compound, space group, case, theory, ΔE_sub [eV]
MgCdZn2S4, R3m, "substitutional In on the Zn site (site 2 of 2), 1 out of 8", SevenNet-0 (machine-learned potential), 0.4